compound  case  method  restoring force on Mg at 5.62 fs [eV/Å]  restoring force on Mg at 10.74 fs [eV/Å]  restoring force on Mg at 16.34 fs [eV/Å]  restoring force on Mg at 22.65 fs [eV/Å]  restoring force on Mg at 29.8 fs [eV/Å]  restoring force on Mg at 39.22 fs [eV/Å]
clean (100) surface of MgO  recoil ejection of Mg from the surface, kick 25° from the outward normal at a random open azimuth to the Mg atom, which has 5 Mg-O bonds to the surface and lies 0.04 Å below the highest atom, 1.41 nm² cell at 0 K, one trajectory after a recoil of 16.2 eV  r2SCAN molecular dynamics  2.78  3.93  4.75  4.03  3.01  2.41